DFT results

At the PET-MAD-S 1.6 (machine-learned potential) level, Na3AuI2 in I4/mmm shows a lowest optical phonon at the zone centre (negative if imaginary) of 24.28 cm⁻¹.

At the PBEsol level, InSc3O6 in R-3 shows a volume of 12.5 Å³ per atom.

According to PBEsol, BaO6Sr5 in #189 has a formation energy of -2.70 eV per atom.

At the HSE06 level, FH4Na5 in #166 shows a calculated smallest direct gap of 5.408 eV.

According to PET-OMat-S (machine-learned potential), GeN4SiZn2 in #121 (uniaxially strained by -1% along [001]) has an energy relative to the unstrained cell of 0.617 meV/atom and a uniaxial stress, positive in tension of -1.862 GPa.

According to HSE06, FeNiS2 in #115 (remark: doubtful) has a calculated band gap of 1.06 eV.

At the HISS level, GePb3Ti8 in #44 (remark: doubtful: it includes the strain energy of another functional's geometry) shows an energy of mixing from Ti2Ge and Ti2Pb in the P63/mmc structure of 17.12 meV/atom.

At the MACE-MPA-0 (machine-learned potential) level, H3MoW2 in #63 shows a transverse speed of sound in a polycrystal of 2.868 km/s and an elastic Debye temperature of 463.1 K.

According to PBEsol, BeGeK2Te4 in #82 has a lowest optical phonon at the zone centre (negative if imaginary) of 33.68 cm⁻¹, a mean electronic relative permittivity of 7.902 and a long-wavelength refractive index (mean over directions) of 2.811.

At the r2SCAN+D3(BJ) level, CdSeTe4Zn4 in #44 shows a mean electronic relative permittivity of 7.583 and a long-wavelength refractive index (mean over directions) of 2.754.

According to r2SCAN, AgAuK2S2 in #12 has a lowest optical phonon at the zone centre (negative if imaginary) of 28.28 cm⁻¹, a mean electronic relative permittivity of 4.255 and a long-wavelength refractive index (mean over directions) of 2.063.

At the r2SCAN level, Bi2Hf3P2Ta in #156 shows a density of 11.96 g/cm³, a mean distance to the nearest neighbour of 2.644 Å, a lattice constant a of 3.815 Å, a lattice constant c of 13.17 Å and a mean distance from the Ta site to its 3 nearest neighbours of 2.485 Å.